Relaxed structures from a DFT study of an O vacancy holding one H in amorphous In-Sn oxide (In:Sn = 5:1)

They can include metastable forms and reference structures, such as a clean host or a free molecule. Learned potentials proposed many of the starting structures, and made any amorphous part.

A periodic cell (HIn50O94Sn10, charge +1), relaxed in r2SCAN:
155
Lattice="12.693 0 0 0 12.693 0 0 0 12.693" pbc="T T T"
Sn 3.739 0.856 0.149
In 12.005 3.328 0.121
In 0.802 6.806 0.065
In 3.34 4.612 0.282
O 3.031 6.974 0.304
O 11.612 7.778 0.394
In 2.596 10.412 0.596
O 5.776 4.698 0.742
O 8.731 5.434 0.838
O 2.32 12.49 0.967
H 10.059 9.666 1.137
O 5.376 0.231 1.225
O 3.952 2.624 1.153
O 0.581 10.089 1.159
O 12.47 1.729 1.34
O 7.2 10.395 1.314
In 0.057 12.394 1.347
In 6.087 2.616 1.354
Sn 6.949 6.246 1.502
O 8.105 2.351 1.661
O 8.208 7.911 1.82
In 8.837 11.713 1.977
O 11.415 4.173 2.126
In 9.291 3.966 2.231
O 0.927 7.011 2.208
O 2.974 5.018 2.274
O 10.862 11.891 2.274
O 2.879 9.134 2.448
In 3.351 7.025 2.491
O 5.548 7.221 2.785
In 10.003 8.661 2.781
O 7.459 5.081 3.081
In 0.689 8.982 3.066
In 6.972 9.032 3.129
In 12.586 2.516 3.24
In 3.596 3.356 3.287
O 10.319 6.617 3.305
In 5.531 0.026 3.427
O 5.52 2.21 3.426
In 12.261 5.872 3.394
O 0.696 12.209 3.365
O 7.563 12.644 3.378
O 1.984 2.17 3.572
O 8.697 10.172 3.606
O 3.736 11.75 3.702
O 11.541 9.443 3.953
Sn 3.54 9.725 4.276
In 11.581 11.838 4.29
In 2.263 0.344 4.445
O 8.971 3.531 4.373
O 0.223 4.223 4.423
O 5.533 9.773 4.408
O 11.453 1.371 4.513
In 6.796 3.546 4.576
O 4.764 4.627 4.559
In 8.849 5.937 4.663
O 3.52 7.548 4.737
O 1.624 9.921 4.726
O 7.594 7.71 4.783
O 0.313 7.275 4.899
In 5.612 6.668 5.023
In 8.089 11.829 5.233
O 10.045 11.868 5.628
In 9.994 2.193 5.701
O 5.886 12.106 5.662
O 7.155 5.28 5.787
O 3.6 1.655 5.924
In 11.726 8.599 6.029
O 2.196 4.816 6.22
O 10.029 7.108 6.156
O 12.337 10.841 6.247
O 8.153 1.096 6.315
In 1.902 6.905 6.291
In 4.035 3.82 6.39
O 10.913 4.023 6.368
Sn 0.272 4.158 6.421
O 3.61 10.082 6.354
O 1.782 12.517 6.43
O 6.021 2.923 6.497
Sn 5.628 10.194 6.479
O 7.643 10.265 6.686
Sn 1.569 10.534 6.702
O 5.827 8.134 6.772
In 8.257 8.159 6.844
In 5.511 0.968 6.95
O 0.643 2.384 7.29
O 0.986 8.632 7.272
O 12.664 5.812 7.544
In 10.767 11.524 7.521
O 10.505 1.212 7.606
O 4.918 5.463 7.6
Sn 2.418 1.308 7.669
In 10.395 5.599 7.693
O 10.585 9.391 7.652
In 6.869 4.462 7.817
O 8.28 6.107 8.063
Sn 8.56 1.185 8.336
O 3.463 2.932 8.282
O 2.756 6.868 8.31
O 8.509 3.215 8.37
In 4.694 7.655 8.418
O 4.033 0.302 8.507
O 5.474 10.461 8.494
O 1.863 10.778 8.717
O 6.663 0.657 8.757
In 11.968 1.895 8.901
O 8.306 8.708 8.92
O 9.048 11.872 8.88
O 11.227 3.982 9.18
In 3.518 4.884 9.174
In 7.441 10.599 9.156
O 11.719 12.293 9.309
In 1.609 8.503 9.381
O 1.398 0.938 9.469
O 5.739 3.586 9.479
O 10.831 6.719 9.491
O 1.549 4.22 9.639
In 10.466 8.756 9.642
In 3.839 11.114 9.73
In 12.613 5.554 9.801
In 5.227 1.609 10.008
In 7.829 6.931 9.964
O 5.765 7.038 10.046
O 3.654 8.895 9.97
In 9.492 3.652 10.232
O 9.306 1.437 10.317
O 12.607 9.591 10.35
Sn 0.638 11.583 10.252
O 1.123 7.01 10.721
Sn 1.601 2.623 10.793
O 8.062 5.035 10.802
In 10.133 12.198 10.909
O 12.37 2.168 10.991
O 3.457 2.046 11.226
O 4.139 5.166 11.158
O 9.992 10.135 11.177
O 7 10.228 11.152
In 6.15 4.46 11.321
O 2.297 11.2 11.259
O 4.798 12.494 11.272
O 9.146 7.697 11.41
In 4.559 7.84 11.706
O 6.477 2.311 11.897
O 12.01 5.314 11.984
O 12.12 11.88 11.983
O 9.949 3.285 12.281
In 8.512 1.766 12.386
In 11.674 9.748 12.429
O 1.502 3.691 12.509
In 10.223 6.28 12.453
O 6.428 7.42 12.616
In 8.007 8.993 12.558
In 5.942 11.277 12.591
O 8.848 12.455 12.637
O 4.437 9.782 12.689

A periodic cell (HIn50O94Sn10, charge +1), relaxed in HSE06:
155
Lattice="12.693 0 0 0 12.693 0 0 0 12.693" pbc="T T T"
In 0.802 6.806 0.047
Sn 3.756 0.857 0.15
In 11.996 3.321 0.126
In 3.34 4.605 0.257
O 3.023 6.972 0.272
O 11.637 7.79 0.335
In 2.586 10.442 0.574
O 5.809 4.699 0.713
O 8.759 5.456 0.851
O 2.325 12.503 0.947
O 3.976 2.625 1.14
O 5.364 0.205 1.225
H 10.078 9.637 1.15
O 0.595 10.103 1.163
O 7.198 10.392 1.306
O 12.467 1.741 1.361
In 6.104 2.642 1.351
In 0.044 12.409 1.358
Sn 6.955 6.243 1.494
O 8.114 2.376 1.665
O 8.194 7.907 1.831
In 8.849 11.684 1.983
O 11.404 4.168 2.142
In 9.29 3.983 2.246
O 3.032 5.036 2.244
O 0.91 7.015 2.205
O 10.867 11.887 2.297
O 2.891 9.14 2.44
In 3.364 7.044 2.457
O 5.543 7.211 2.779
In 10.002 8.656 2.796
O 7.448 5.085 3.072
In 0.696 8.988 3.052
In 6.973 9.032 3.134
In 12.58 2.516 3.262
In 3.601 3.368 3.266
O 10.314 6.623 3.336
In 5.544 0.039 3.418
O 5.531 2.223 3.409
In 12.253 5.878 3.408
O 0.682 12.273 3.38
O 7.564 12.601 3.382
O 1.992 2.198 3.59
O 8.699 10.149 3.589
O 3.75 11.777 3.719
O 11.559 9.414 3.951
Sn 3.545 9.744 4.261
In 11.579 11.866 4.304
In 2.273 0.366 4.448
O 8.956 3.573 4.395
O 0.193 4.228 4.442
O 5.528 9.774 4.4
O 11.409 1.391 4.514
In 6.78 3.564 4.577
O 4.739 4.619 4.57
In 8.829 5.939 4.671
O 3.524 7.557 4.724
O 1.635 9.923 4.707
O 7.567 7.698 4.779
O 0.299 7.253 4.933
In 5.598 6.671 4.987
In 8.095 11.842 5.253
O 10.046 11.786 5.636
In 9.992 2.235 5.726
O 5.9 12.115 5.676
O 7.118 5.294 5.785
O 3.595 1.67 5.944
In 11.733 8.608 6.028
O 2.184 4.843 6.231
O 9.992 7.124 6.178
O 12.358 10.858 6.236
O 8.204 1.096 6.308
In 1.928 6.928 6.264
O 3.615 10.112 6.326
In 4.025 3.829 6.399
O 10.91 4.039 6.394
Sn 0.266 4.186 6.436
O 1.8 12.532 6.426
O 6.016 2.914 6.48
Sn 5.623 10.199 6.474
O 7.628 10.238 6.66
Sn 1.579 10.549 6.688
O 5.798 8.136 6.774
In 8.196 8.127 6.833
In 5.485 0.971 6.954
O 0.636 2.411 7.291
O 1.028 8.645 7.255
In 10.789 11.522 7.527
O 10.517 1.206 7.622
O 12.631 5.803 7.583
Sn 2.406 1.329 7.671
O 4.918 5.429 7.661
In 10.384 5.613 7.705
O 10.679 9.401 7.687
In 6.862 4.422 7.818
O 8.258 6.076 8.065
Sn 8.567 1.164 8.333
O 3.427 2.964 8.268
O 2.764 6.866 8.296
O 8.509 3.187 8.364
In 4.703 7.614 8.424
O 4.023 0.33 8.514
O 5.484 10.493 8.484
O 6.666 0.655 8.723
O 1.868 10.796 8.698
In 11.972 1.909 8.906
O 8.315 8.69 8.895
O 9.043 11.853 8.867
O 11.201 3.975 9.204
In 3.453 4.889 9.17
In 7.447 10.572 9.156
O 11.724 12.284 9.32
In 1.615 8.492 9.366
O 1.384 0.96 9.453
O 5.783 3.504 9.48
O 10.796 6.712 9.518
In 10.466 8.747 9.633
O 1.52 4.212 9.669
In 3.831 11.119 9.704
In 12.58 5.539 9.818
In 5.246 1.565 10.019
In 7.836 6.912 9.956
O 3.649 8.895 9.951
O 5.78 7.089 10.067
In 9.465 3.625 10.229
Sn 0.643 11.572 10.243
O 9.283 1.408 10.319
O 12.66 9.593 10.359
O 1.1 6.999 10.697
Sn 1.6 2.612 10.804
O 8.043 5.018 10.791
In 10.141 12.187 10.905
O 12.378 2.169 10.997
O 4.147 5.104 11.13
O 10.042 10.127 11.149
O 3.443 2.009 11.222
O 7.027 10.245 11.16
O 2.308 11.225 11.236
In 6.148 4.405 11.301
O 4.809 12.486 11.274
O 9.106 7.695 11.423
In 4.556 7.869 11.7
O 6.497 2.282 11.924
O 12.003 5.311 12.008
O 12.139 11.875 11.987
O 9.95 3.262 12.262
In 8.531 1.749 12.41
In 10.229 6.305 12.446
In 11.704 9.756 12.411
O 1.509 3.679 12.511
In 7.964 8.968 12.573
In 5.931 11.263 12.59
O 6.39 7.442 12.655
O 4.416 9.792 12.678
O 8.91 12.458 12.661
